Simulation summary

Q: What does LDA (VWN)+SOC give for CsNa2H3 in Immm?
A: The calculated smallest valence-to-conduction band gap at the same k-point is 3.055 eV.

Task: estimate the HSE06 result for CeC2 in I4/mmm.
Answer: calculated bandgap 0.0 eV
In the lab, it shows a band gap of 0 eV (CaC2 type, metallic, no gap).

Task: estimate the PBEsol result for RbSbCl3F in P1.
Answer: Hill-averaged shear modulus GH 3.49 GPa, Young's modulus (Voigt–Reuss–Hill average) 9.47 GPa, VRH Poisson's ratio 0.357, longitudinal wave velocity of the polycrystalline aggregate 2.279 km/s and transverse elastic wave velocity in the polycrystal 1.075 km/s

Task: estimate the DD-RSH-CAM result for Sn2CN4 in Aea2 (+2.4% uniaxial strain along [001], other dimensions held).
Answer: calculated bandgap 3.8 eV